Simulation summary

At the GGA-PBEsol level, NaIn2 in Fd-3m, no. 227 shows an electrical resistivity at 300 K of 27 μΩ·cm.
According to GGA-PBEsol, CaCu5 in P6/mmm, no. 191 (lattice parameters set to YCu5 values) has an electrical resistivity at 300 K of 5 μΩ·cm.
According to GGA-PBEsol, Zr2InN MAX phase has an electrical resistivity at 300 K of 29 μΩ·cm.
According to GGA-PBEsol, titanium nitride (TiN) (+2.4% strain along [111], no Poisson relaxation) has an electrical resistivity at 300 K of 16 μΩ·cm. When unstrained TiN (Fm-3m) is measured, the resistivity is 21.7 μΩ cm (bulk).